Simulation summary

[HSE06] Eu2O2(SO4) (space group C2/c): computed smallest direct gap = 2.90 eV
[r2SCAN+rVV10] C₁₀H₁₀B₂N₄ (space group P2₁/m): conduction-band effective mass = 6.00 m_e
[r²SCAN] NiFeN (space group P4/mmm): magnetization M = 0.96 μB per atom
[r²SCAN] CeCuPH (space group P-3m1): DOS-weighted average of E − EF over occupied P 3p states = -3.38 eV, occupation n_1s per H atom = 1.2, DOS-weighted average of E − EF over occupied H 1s states = -5.11 eV
[r²SCAN] Sc2FeZn6 (space group C2/m): resistivity × MFP, worst axis = 26.4 ×10⁻¹⁶ Ω m²
[r²SCAN] RuAl₄ (space group Cm): real relative permittivity (n² − k²) at 633 nm = 12, Im(ε) at 633 nm = 19
[r²SCAN] Mg₂NbPd₃ (space group P4/mmm): electronic DOS at the Fermi energy = 0.38 per eV per atom
[r²SCAN] YCuGa (space group P-6m2): occupation n_4p per Ga atom = 2.6, DOS-weighted average of E − EF over occupied Ga 4p states = -2.10 eV
[r2SCAN+SOC] C₁₀H₁₄NO₅P (space group P2₁): magnitude of the valence-band spin splitting = 0.00 meV, conduction-electron spin splitting = 0.00 meV
[r²SCAN] HfTi₃Bi (space group C2/m): 5d-projected local density of states at the Fermi level per eV per hafnium atom = 0.46, 3d-projected local density of states at the Fermi level per eV per titanium atom = 0.55, 6s-projected local density of states at the Fermi level per eV per bismuth atom = 0.012, 6p-projected local density of states at the Fermi level per eV per bismuth atom = 0.10
[r²SCAN] YTaIr2Sb2 (space group Pmn21): average Bader volume per Y atom = 14.9 Å3, average Bader volume per Ta atom = 15.2 Å3, average Bader volume per Ir atom = 24.8 Å3, average Bader volume per Sb atom = 24.6 Å3
[r2SCAN+rVV10] Sc₂PBrCl (space group P3m1): minimum Sc–P interatomic distance = 2.58 Å, minimum Sc–Cl interatomic distance = 2.64 Å, minimum Sc–Br interatomic distance = 2.76 Å
[r²SCAN] SmNiIn (space group P-62m): 5d-projected local density of states at the Fermi level per eV per samarium atom = 1.07, 3d-projected local density of states at the Fermi level per eV per nickel atom = 0.60, 5s-projected local density of states at the Fermi level per eV per indium atom = 0.037, 5p-projected local density of states at the Fermi level per eV per indium atom = 0.87
[r2SCAN+U+rVV10] Hg₃VO₂F₆ (space group C2/m): volume = 15.1 Å³ per atom
[r²SCAN] Ag4ZnGa2 (space group Immm): average Bader volume per Ag atom = 17.9 Å3, average Bader volume per Zn atom = 14.5 Å3, average Bader volume per Ga atom = 15.9 Å3
[r²SCAN] MgPtAu (space group Cmcm): volume-normalized absorption cross section of a small nanosphere in water (400–700 nm) = 19 μm²/μm³, volume-normalized absorption cross section of a small nanosphere in water (700–1350 nm) = 5.0 μm²/μm³